Computed values

Calculations on a Zn atom (bonded to 3 O; to 4 O without the defect; 2.35 Å from the defect) at an O vacancy holding one H (charge +1; as H on metal; the missing O was bonded to 2 In, 1 Ga and 1 Zn; nearest metals Ga at 1.8 Å, In at 2.2 Å, In at 2.3 Å, Zn at 2.4 Å and In at 3.6 Å) in InGaZnO₄ quenched into the amorphous state at 270 K ps⁻¹ with LAK on r2SCAN geometries (remark: such values missed their lab check; a learned potential made the glass) yield a ⁶⁷Zn quadrupolar coupling constant C_Q of 48.0 MHz.